Computed values

crystal	case	theory	remark	transition level above valence band (+2/+1) [eV]	transition level below conduction band (+2/+1) [eV]
m-zirconium dioxide	Ni$_{Zr}$ defect, total magnetic moment 2 μB for q = +2 and 1 μB for q = +1, metastable configuration at q = +1	HISS	the same atoms are lower as another defect; the host itself traps this carrier about as well; this method missed its lab check	0.91	5.22